amorphous phase of InGaZnO₄ (3 K/ps quench), In atom (bonded to 5 O; to 6 O without the defect; 3.67 Å from the defect) at interstitial H (charge -1; as a hydroxyl; nearest metals Ga at 2.4 Å, Ga at 2.4 Å, Zn at 2.5 Å, In at 3.1 Å and In at 3.2 Å) | HSE06 on r²SCAN geometries (remark: such values missed their lab check, which had only other elements; a learned potential made the glass; metals trap two of the electrons, and in HSE06 such forms are almost never as stable as charge +1; includes a lasting rearrangement of the glass) | C_Q(¹¹⁵In): -105 MHz
amorphous In-Ga-Zn-O (In:Ga:Zn = 5:1:3), In atom (bonded to 6 O; to 5 O without the defect; 2.67 Å from the defect) at interstitial H (charge -1; as a hydroxyl; nearest metals Zn at 2.4 Å, In at 2.6 Å, Zn at 2.6 Å, In at 2.7 Å and Zn at 2.9 Å) | r²SCAN (remark: such values missed their lab check, which had only other elements; a learned potential made the glass; it may ionize in a larger cell; metals trap two of the electrons, and in HSE06 such forms are almost never as stable as charge +1; includes a lasting rearrangement of the glass; the sign means little, as η is near 1) | C_Q(¹¹⁵In): -213 MHz | EFG asymmetry parameter η: 0.98